formula	symmetry	theory	energy of mixing from InAl4N4As and InAl4N4Sb in the I-4 structure [meV/atom]
In2Al8N8SbAs	P-4	DFT-r2SCAN	5.842